Calculated properties

crystal  case  method  remark  result
the aqueous cleavage of the Si-O bond of SiF3-OSi(OSiH3)3 (a cluster model of SiO2) by water (helped by H3PO4)  3 further explicit waters, etchant at 1 mol/L, associative path  r2SCAN-D4/SMD//B3LYP-D4  this method missed its lab check; the change with temperature is unreliable  log10 of the Eyring rate per bond in s⁻¹ (80 °C, 1 mol/L of etchant) 6.9; log10 of the Eyring rate per bond in s⁻¹ (160 °C, 1 mol/L of etchant) 6.0
HF<sub>2</sub>⁻-induced Ge-H bond rupture in the GeH<sub>2</sub>(GeH<sub>3</sub>)-H germanium cluster, with NH<sub>4</sub>⁺, in water  3 more waters included explicitly, 1 mol dm⁻³ etchant with its components already associated, proceeds directly with no adduct  r2SCAN-D4/SMD//B3LYP-D4  this method missed its lab check; the change with temperature is unreliable; ωB97M-V's barriers for Ge and SiGe are far above those from measured etch rates  log10 of the Eyring rate per bond in s⁻¹ (80 °C, 1 mol/L of preassociated etchant) -5.4
the aqueous cleavage of the Si-O bond of SiF3-OTi(OH)3 (a cluster model of a silicate of Ti) by F⁻  3 further explicit waters, etchant at 1 mol/L, associative path  LC-ωPBE-D3(BJ)/SMD//B3LYP-D4  this method missed its lab check; the change with temperature is unreliable; the metal has fewer neighbors than in many solids, so may react far more easily than its film; the metal may hold too few waters; forms with a further bridge, which can be much lower, were left out  log10 of the Eyring rate per bond in s⁻¹ (80 °C, 1 mol/L of etchant) 5.5
H<sub>2</sub>SO<sub>5</sub>-mediated oxidation of the silicon model compound Si(SiH<sub>3</sub>)<sub>2</sub>(OH)–H at the Si–H bond in aqueous solution  3 additional explicit water molecules, 1 M preassociated etchant, stepwise oxidation  r2SCAN-D4/SMD//B3LYP-D4  this method missed its lab check; the change with temperature is unreliable  log10 of the Eyring rate per bond in s⁻¹ (80 °C, 1 mol/L of preassociated etchant) 0.1; log10 of the Eyring rate per bond in s⁻¹ (130 °C, 1 mol/L of preassociated etchant) 0.6
breaking of the Ti-O bond by H<sub>3</sub>PO<sub>4</sub>(aq) in titanium silicate modeled as the cluster Ti(OSiH<sub>3</sub>)<sub>2</sub>(OH)-OSiH<sub>3</sub>  3 additional explicit waters, etchant concentration 1 mol/L, via initial coordination of the entering group to the metal  LC-ωPBE-D3(BJ)/SMD//B3LYP-D4  this method missed its lab check; the change with temperature is unreliable; rough, as its top isn't a saddle; the metal has fewer neighbors than in many solids, so may react far more easily than its film; the metal may hold too few waters; ωB97M-V's barriers on metals are below measured ones; forms with a further bridge, which can be much lower, were left out  log10 of the Eyring rate per bond in s⁻¹ (80 °C, 1 mol/L of etchant) 6.4; log10 of the Eyring rate per bond in s⁻¹ (160 °C, 1 mol/L of etchant) 5.9
aqueous-phase oxidation of Si(OH)F<sub>2</sub>-GeH<sub>3</sub> (a model cluster for SiGe) with H<sub>2</sub>O<sub>2</sub> at the Si-Ge bond  explicit solvation by 3 extra waters, 1 molar etchant, oxidation in more than one elementary step  PBE0-D3(BJ)/SMD//B3LYP-D4  this method missed its lab check; the change with temperature is unreliable; ωB97M-V's barriers for Ge and SiGe are far above those from measured etch rates  log10 of the Eyring rate per bond in s⁻¹ (80 °C, 1 mol/L of etchant) 3.1
Si–O bond cleavage in the silicon oxynitride cluster model Si(OH)<sub>3</sub>-OSi(NH<sub>2</sub>)<sub>3</sub> by H<sub>3</sub>PO<sub>4</sub> in aqueous solution  3 additional explicit H₂O, etchant at 1 mol L⁻¹, associative reaction path  r2SCAN-D4/SMD//B3LYP-D4  this method missed its lab check; the change with temperature is unreliable  log10 of the Eyring rate per bond in s⁻¹ (80 °C, 1 mol/L of etchant) 3.3; log10 of the Eyring rate per bond in s⁻¹ (160 °C, 1 mol/L of etchant) 4.9
reaction Si(OH)<sub>3</sub>-OHf(OH)<sub>3</sub> + HF<sub>2</sub>⁻ (aqueous Si–O cleavage, Hf silicate cluster model)  3 additional explicit H₂O, etchant at 1 mol L⁻¹, associative reaction path  PBE0-D3(BJ)/SMD//B3LYP-D4  this method missed its lab check; the metal has fewer neighbors than in many solids, so may react far more easily than its film; the metal may hold too few waters; forms with a further bridge, which can be much lower, were left out  log10 of the Eyring rate per bond in s⁻¹ (25 °C, 1 mol/L of etchant) 1.1
the aqueous cleavage of the Si-Si bond of SiH(SiH3)2-SiH3 (a cluster model of silicon) by OH⁻  4 further explicit waters, etchant at 1 mol/L, associative path  ωB97M-V/C-PCM//B3LYP-D4  this method missed its lab check; the change with temperature is unreliable  log10 of the Eyring rate per bond in s⁻¹ (80 °C, 1 mol/L of etchant) 3.4
aqueous cleavage of the Si-B bond of SiH2(OH)-BH3⁻ (a cluster model of boron-doped silicon) by water (helped by H3PO4)  adduct-free direct pathway, 1 M etchant, 3 added explicit waters  ωB97M-V/C-PCM//B3LYP-D4  this method missed its lab check; the change with temperature is unreliable  log10 of the Eyring rate per bond in s⁻¹ (80 °C, 1 mol/L of etchant) 0.6; log10 of the Eyring rate per bond in s⁻¹ (160 °C, 1 mol/L of etchant) 1.1
the aqueous cleavage of the Si-N bond of Si(NHSiH3)(NH2)2-NHSiH3 (a cluster model of silicon nitride) by H2PO4⁻  3 further explicit waters, etchant at 1 mol/L, associative path  ωB97M-V/C-PCM//B3LYP-D4  this method missed its lab check; the change with temperature is unreliable; ωB97M-V's Si-N barriers are far below those from measured etch rates  log10 of the Eyring rate per bond in s⁻¹ (80 °C, 1 mol/L of etchant) 4.0; log10 of the Eyring rate per bond in s⁻¹ (160 °C, 1 mol/L of etchant) 3.7
the aqueous cleavage of the Si-N bond of Si(CH3)2(NH2)-NHSiH3 (a cluster model of SiCN) by H3PO4 with H3O⁺  3 further explicit waters, etchant at 1 mol/L, its parts already together, associative path  r2SCAN-D4/SMD//B3LYP-D4  this method missed its lab check; the change with temperature is unreliable; the vibrations don't confirm a saddle; ωB97M-V's Si-N barriers are far below those from measured etch rates  log10 of the Eyring rate per bond in s⁻¹ (80 °C, 1 mol/L of preassociated etchant) 9.1; log10 of the Eyring rate per bond in s⁻¹ (160 °C, 1 mol/L of preassociated etchant) 9.9